Simulation summary

We ran B2GP-PLYP-D3(BJ)//ωB97X-D3(BJ) on the gas-phase ion-pair formation e⁻ + CrO2Et2 → CrO2Et⁻ (rearranged) + C2H5⁺ + e⁻ (remark: not checked against measurements; the double hybrid and the other functionals disagree) and found that its thermochemical threshold at 0 K is 8.88 eV.
When the gas-phase dissociative electron attachment e⁻ + TiF4(NCMe) → TiF3(NCMe)⁻ (rearranged) + F (NCMe: acetonitrile) is calculated with CCSD(T)//ωB97X-D3(BJ) (remark: not checked against measurements; some of this molecule's thresholds have a large triples correction), the thermochemical threshold at 0 K is 3.35 eV.
When the gas-phase dissociative electron attachment e⁻ + MnCp(CO)(PH3) → Mn(CO)(PH3) + Cp⁻ is calculated with PBE0-D3(BJ)//ωB97X-D3(BJ) (remark: not checked against measurements; a ground state's spin is unsure), the thermochemical threshold at 0 K is 1.77 eV.
We ran PBE0-D3(BJ)//ωB97X-D3(BJ) on the gas-phase ion-pair formation e⁻ + MgCp(iPr) → MgCp⁻ + iPr⁺ + e⁻ (remark: not checked against measurements) and found that its thermochemical threshold at 0 K is 8.50 eV.
When the gas-phase dissociative electron attachment e⁻ + GeCl3(hfac) → GeCl2(hfac)⁻ (rearranged) + Cl (hfac: hexafluoroacetylacetonato) is calculated with ωB97M-V//ωB97X-D3(BJ) (remark: not checked against measurements), the thermochemical threshold at 0 K is -0.69 eV.
When the gas-phase ion-pair formation e⁻ + SnH3(hmds) → SnH2(hmds)⁺ + H⁻ + e⁻ (hmds: bis(trimethylsilyl)amido) is calculated with PBE0-D3(BJ)//ωB97X-D3(BJ) (remark: not checked against measurements), the thermochemical threshold at 0 K is 8.87 eV.
We ran ωB97M-V//ωB97X-D3(BJ) on the gas-phase ion-pair formation e⁻ + Mg(OH)(acac) → Mg(OH)⁺ + acac⁻ + e⁻ (acac: acetylacetonato) (remark: not checked against measurements) and found that its thermochemical threshold at 0 K is 9.82 eV.
When the gas-phase dissociative ionization e⁻ + WHEt5 → WEt5⁺ + H + 2 e⁻ is calculated with B2GP-PLYP-D3(BJ)//ωB97X-D3(BJ) (remark: not checked against measurements), the thermochemical threshold at 0 K is 8.00 eV.
We ran PBE0-D3(BJ)//ωB97X-D3(BJ) on dissociative electron attachment to gas-phase La(OAc)3 forming OAc⁻ and La(OAc)2 (remark: not checked against measurements) and found that its thermochemical threshold at 0 K is 2.70 eV.
We ran ωB97M-V//ωB97X-D3(BJ) on the gas-phase ion-pair formation e⁻ + WO2(OtBu)2 → WO2(OtBu)⁻ + OtBu⁺ (rearranged) + e⁻ (remark: not checked against measurements) and found that its thermochemical threshold at 0 K is 8.53 eV.
We ran ωB97M-V//ωB97X-D3(BJ) on the gas-phase dissociative electron attachment e⁻ + MgCp(CF3) → MgCp⁻ + CF3 (remark: not checked against measurements) and found that its thermochemical threshold at 0 K is 2.09 eV.
We ran B2GP-PLYP-D3(BJ)//ωB97X-D3(BJ) on the gas-phase dissociative ionization e⁻ + Cu(nacnac)(NCMe) → Cu(NCMe) + nacnac⁺ (rearranged) + 2 e⁻ (NCMe: acetonitrile, nacnac: N,N'-dimethyl-2,4-pentanediiminato) (remark: not checked against measurements) and found that its thermochemical threshold at 0 K is 8.74 eV.
When the gas-phase dissociative electron attachment e⁻ + YCp2H → YCp2⁻ + H is calculated with PBE0-D3(BJ)//ωB97X-D3(BJ) (remark: not checked against measurements), the thermochemical threshold at 0 K is 2.66 eV.
When the gas-phase dissociative electron attachment e⁻ + Sn(hmds)(OH) → Sn(hmds)⁻ + OH (hmds: bis(trimethylsilyl)amido) is calculated with B2GP-PLYP-D3(BJ)//ωB97X-D3(BJ) (remark: not checked against measurements), the thermochemical threshold at 0 K is 2.95 eV.
When the gas-phase dissociative electron attachment e⁻ + BPhCl2 → BPhCl⁻ + Cl is calculated with ωB97M-V//ωB97X-D3(BJ) (remark: not checked against measurements; a ground state's spin is unsure), the thermochemical threshold at 0 K is 4.46 eV.
When the gas-phase dissociative electron attachment e⁻ + Ti(OMe)4(NHMe2) → Ti(OMe)3(NHMe2) + OCH3⁻ is calculated with r²SCAN-D4//ωB97X-D3(BJ) (remark: not checked against measurements), the thermochemical threshold at 0 K is 2.64 eV.
We ran r²SCAN-D4//ωB97X-D3(BJ) on the gas-phase dissociative ionization e⁻ + Hf(NMe2)3(SMe) → Hf(NMe2)3 + SMe⁺ (rearranged) + 2 e⁻ (remark: not checked against measurements) and found that its thermochemical threshold at 0 K is 11.96 eV.
When the gas-phase dissociative electron attachment e⁻ + Te(NH2)(NEt2) → Te(NH2)⁻ + NEt2 is calculated with r²SCAN-D4//ωB97X-D3(BJ) (remark: not checked against measurements), the thermochemical threshold at 0 K is 0.07 eV.
We ran PBE0-D3(BJ)//ωB97X-D3(BJ) on the gas-phase dissociative electron attachment e⁻ + Sb(OH)(OiPr)2 → Sb(OiPr)2⁻ + OH (remark: not checked against measurements) and found that its thermochemical threshold at 0 K is 2.50 eV.
We ran B2GP-PLYP-D3(BJ)//ωB97X-D3(BJ) on the gas-phase dissociative electron attachment e⁻ + SePhCl → SeCl⁻ + Ph (remark: not checked against measurements) and found that its thermochemical threshold at 0 K is 0.79 eV.
We ran PBE0-D3(BJ)//ωB97X-D3(BJ) on the gas-phase ion-pair formation e⁻ + Fe(C2Me2)(CO)4 → Fe(C2Me2)(CO)3⁻ + CO⁺ + e⁻ (C2Me2: 2-butyne) (remark: not checked against measurements; the double hybrid and the other functionals disagree) and found that its thermochemical threshold at 0 K is 13.17 eV.
We ran ωB97M-V//ωB97X-D3(BJ) on the gas-phase dissociative ionization TiCl4(thf) + e⁻ → TiCl4⁺ + C4H8O + 2 e⁻ (thf: tetrahydrofuran) (remark: not checked against measurements) and found that its thermochemical threshold at 0 K is 11.93 eV.
We ran CCSD(T)//ωB97X-D3(BJ) on electron-impact cracking of TaF5(OH2) gas to TaF4(OH2)⁺ + F + 2e⁻ (remark: not checked against measurements) and found that its thermochemical threshold at 0 K is 12.90 eV.
We ran PBE0-D3(BJ)//ωB97X-D3(BJ) on the gas-phase dissociative ionization e⁻ + SiCl3(iPr-amd) → SiCl3 + iPr-amd⁺ (rearranged) + 2 e⁻ (iPr-amd: N,N'-diisopropylacetamidinato) (remark: not checked against measurements) and found that its thermochemical threshold at 0 K is 9.72 eV.